[DFT (PBEsol)] orthorhombic ZrNbCN [Pmma, no. 51]: near-Fermi-level density of states (DOS, window half-width ≈ 0.4 eV) = 0.300 states/eV per atom